Calculated properties

Crystal  Symmetry  System  Functional  Average volume per atom [Å³/atom]
In4NPAs2  R3m  -  r2SCAN+SOC  24
In1 Sn1  C2/m  -  TM  25
Au2 Ge1 La1 Si1  I4mm  -  WC  20
C1 Pb2 Si1 Sn4  I-4  -  SevenNet-l3i5 (machine-learned potential)  30
Ag1 O4 V1 Zn1  I-4  (100)-plane biaxial strain: +1.6%  DFT-LDA  15
ordered Sc0.5Ga0.5N  R-3m  ε_[0001] = +1%, uniaxial  r2SCAN+rVV10  10
Al3 Cu2  I4/mmm  P = 4 GPa  MACE-MPA-0 (machine-learned potential)  14
ordered ZnS0.25Te0.75  R3m  -  PBEsol+D3(BJ)  25